DFT results

Nd2Pd5Bi4As3 in R-3m was studied in the learned potential PET-OMat, at its own relaxed structure and not DFT's, where its volume in a learned potential, at its own relaxed structure equals 23.63 Å³ per atom, its formation energy in a learned potential, at its own relaxed structures equals -0.598 eV per atom and its energy above rivals in a learned potential, at its own relaxed structures equals 66 meV per atom.
LiLa2AuO6 in P21/c was studied in r²SCAN, where its density equals 7.65 g/cm³, its energy above competing phases equals 9 meV/atom and its cohesive energy equals 5.29 eV/atom.